DFT results

cubic perovskite SrTiO3 was studied in HSE06, where its computed band-gap energy equals 3.36 eV. Experimentally, SrTiO3 (Pm-3m) has a band gap of 3.2 eV (298 K).